Calculated properties

the C54 TiSi2(001) / 7 atomic planes of N-terminated rock-salt TiN(111) / C54 TiSi2(001) junction (listed from the bottom up, matched at 3:7:3 surface cells, strained by up to 3%, each crystal's close-packed rows turned from the last one's by 18° then 18°, with a the shortest axis and c the longest) was studied in r²SCAN (remark: an idealized interface), where its area-normalized net Bader charge of the bottom TiSi2 slab equals 10.5 e/nm², its areal Bader charge density of the TiN equals -20.9 e/nm² and its net areal Bader charge of the upper TiSi2 layer equals 10.5 e/nm². Within rev-vdW-DF2, CO adsorbed on the Co (0001) facet is found to have a ΔZPE of adsorption of 0.04 eV, a q_Bader(ads) of -0.48 e, an adsorbate-induced work function change, one adsorbate per 0.85 nm² of 0.36 eV and a harmonic ν_max of the adsorbate of 1730 cm⁻¹. Vacancy-assisted diffusion of substitutional germanium on gallium sites in zinc-blende gallium arsenide (path: the lowest for long-range travel, charge -2) was studied in r²SCAN (remark: this method missed its lab check), where its pressure derivative of the migration barrier, dE_m/dP equals 1.4 Å^3, its lowest slope of migration energy vs. tensile biaxial strain in the (001) plane among hop orientations equals -55 meV/%, its strain derivative of the migration barrier for biaxial strain in the (001) plane (tensile positive), maximum over orientations equals 89 meV/%, its minimum strain derivative of the migration barrier over orientations, uniaxial stress along [110] (tensile strain positive) equals -39 meV/% and its largest (most positive) strain coefficient of the migration energy among orientations, under uniaxial tension along [110] equals 59 meV/%. BaNiO3-type barium titanium sulfide (r2SCAN structure) was studied in r²SCAN (remark: its Fermi surface is small, so slight doping could change this greatly; it has a gap, or nearly one, in some functional, so may be no metal), where its areal ballistic conductance for transport normal to the (0001) plane equals 0.0191 ×10¹⁵ S/m², its areal ballistic conductance for transport normal to the (10-10) plane equals 0.0178 ×10¹⁵ S/m², its areal ballistic conductance for transport normal to the (11-20) plane equals 0.0180 ×10¹⁵ S/m² and its areal ballistic conductance for transport normal to the (10-11) plane equals 0.0177 ×10¹⁵ S/m².